| formula | theory | remark | atomic adsorption energy with respect to the isolated atom (negative means binding) [eV] |
|---|---|---|---|
| Sn adatom on W(110) | RPBE | the same calculation in r2SCAN+rVV10 missed its lab check on metal adatoms | -3.973 |
| one platinum atom adsorbed on a 1T-phase PtS2 monolayer | r2SCAN+rVV10 | this method missed its lab check on metal adatoms | -3.241 |
| Pt adatom on Pt(111), 3% biaxial tension | RPBE | the same calculation in r2SCAN+rVV10 missed its lab check on metal adatoms; the program warned about an electronic state | -4.233 |
| a single Mo adatom on Ta(110) with Ge in a quarter of its top layer | r2SCAN+rVV10 | this method missed its lab check on metal adatoms; the adatom is metastable, as it's lower once it enters or rearranges the surface; the clean slab's structure differs between functionals; the added element's arrangement is assumed | -4.965 |
| a single W adatom on Cu(100) with Mg in a quarter of its top layer | r2SCAN+rVV10 | this method missed its lab check on metal adatoms; the adatom is metastable, as it's lower once it enters or rearranges the surface; functionals disagree on its spin; the added element's arrangement is assumed | -3.394 |
| isolated Sn adatom on clean β-Si3N4(0001) | PBEsol | the same calculation in r2SCAN+rVV10 missed its lab check on metal adatoms; the surface is metastable, as it has a lower form | -4.131 |
| a single Ag adatom on Rh(111) under 1.5% of biaxial tension | RPBE | the same calculation in r2SCAN+rVV10 missed its lab check on metal adatoms | -1.979 |
| a single Ga adatom on monolayer MoS2 | rev-vdW-DF2 | the same calculation in r2SCAN+rVV10 missed its lab check on metal adatoms | -1.335 |
| individual Ti atom on an uncovered GaAs(110) substrate | PBEsol | the same calculation in r2SCAN+rVV10 missed its lab check on metal adatoms; the adatom is metastable, as it's lower once it enters or rearranges the surface; it lies within the top layers, so is no ordinary adatom; functionals disagree on its spin | -4.666 |
| single Ru adatom on Ru(0001) at an I coverage of 0.25 ML | r2SCAN+rVV10 | this method missed its lab check on metal adatoms; functionals disagree on its spin; the slab's magnetism may be an artefact; the added element's arrangement is assumed | -4.917 |
| individual Fe atom on an uncovered MgO(100) substrate | HSE06+D3(BJ)//r2SCAN+rVV10 | the same calculation in r2SCAN+rVV10 missed its lab check on metal adatoms | -1.441 |
| one Pd adatom on a diamond(111) surface whose top C atoms each carry one H | PBEsol | the same calculation in r2SCAN+rVV10 missed its lab check on metal adatoms | -1.137 |
| a single F adatom on Al(110) | PBEsol | not checked against measurements | -5.770 |
| Au adatom on Mg(0001) | r2SCAN+rVV10 | this method missed its lab check on metal adatoms | -3.706 |
| Ta adatom on Ni(100) | RPBE | the same calculation in r2SCAN+rVV10 missed its lab check on metal adatoms | -6.539 |
| one fluorine atom adsorbed on a 1T-phase ZrS2 monolayer | r2SCAN+rVV10 | not checked against measurements; may depend on the cell and k-mesh | -2.520 |
| Ni adatom on Mo(100) | r2SCAN+rVV10 | this method missed its lab check on metal adatoms; the slab's magnetism may be an artefact | -4.861 |
| isolated Ti atom on F–Si(111) with one F bonded to every outermost Si atom | rev-vdW-DF2 | the same calculation in r2SCAN+rVV10 missed its lab check on metal adatoms; the adatom is metastable, as it's lower once it enters or rearranges the surface; an idealized termination | -2.877 |
| isolated Ni adatom on Ag(111) under 1.5% biaxial compressive strain | PBEsol | the same calculation in r2SCAN+rVV10 missed its lab check on metal adatoms | -3.063 |
| a single Sb adatom on bare ZrN(100) | r2SCAN+rVV10 | not checked against measurements; the program warned about an electronic state | -3.509 |
| Fe adatom on Zn(0001) | r2SCAN+rVV10 | this method missed its lab check on metal adatoms | -2.065 |
| isolated Ge adatom on the 4H SiC(0001) surface in which each top Si atom carries a single H | PBEsol | not checked against measurements; the adatom is metastable, as it's lower once it enters or rearranges the surface; it has partly or wholly broken a bond of the surface | -1.816 |
| a single W adatom on bare CoSi2(111), ending in a Si-Co-Si trilayer | r2SCAN+rVV10 | this method missed its lab check on metal adatoms | -7.735 |
| a single Zn adatom on monolayer WS2 | r2SCAN+rVV10 | this method missed its lab check on metal adatoms | -0.169 |